Simulation summary

Calculations on the (001) face of Ag2 Ba1 Ge1 S4 in I222 (15.9 Å thin film) with HSE06 hybrid DFT yield a surface energy of 0.27 J/m².
With SevenNet-l3i5 (machine-learned potential), we obtain for the (110) face of Ga4 Ir5 Nb1 in P4/mmm (6.2 Å thin film) a surface energy of 1.65 J/m².
Calculations on the (11-20) surface of HfZrB4 in P6/mmm (7.9 Å film) with r2SCAN meta-GGA yield a surface energy of 3.64 J/m².
Calculations on the (100) face of Ge2 La2 N1 Sc2 in I4/mmm (4.4 Å thin film) with DFT (PBEsol) yield a surface energy of 1.32 J/m².
With r2SCAN meta-GGA, we obtain for the (112̄0) face of Li1 Na1 Te2 Zn1 in P3m1 (8.8 Å thin film) a surface energy of 0.29 J/m².
With vdW-DF2, we obtain for the (110) surface of Ca2AuBi in Fm-3m (10.6 Å film) (remark: doubtful: it includes the strain energy of another functional's geometry) a surface energy of 0.47 J/m².
Calculations on the (101) face of Ir1 Zr2 in I4/mcm (8.5 Å thin film) with PET-OMat-S (machine-learned potential) yield a surface energy of 1.69 J/m².
Calculations on the (10-10) surface of Fe3Co2Pt in P-3m1 (7.0 Å film) with r2SCAN meta-GGA yield a surface energy of 2.23 J/m².